First-principles data

aqueous [Mn(C6H4O2)2(H2O)]²⁻, distorted trigonal bipyramidal, sextet, ligand bound by 4 phenolic O; ligand, in any protonation state: catecholate by ωB97M-V/SMD//B3LYP-D4 with no outer waters → Mn partial atomic charge (IAO) 1.39 e, mean intrinsic atomic orbital charge per catecholate ligand -1.68 e, total IAO partial charge of the H₂O ligand -0.03 e, intrinsic atomic orbital (IAO) charge of the most positive hydrogen 0.414 e, spin population on Mn 4.76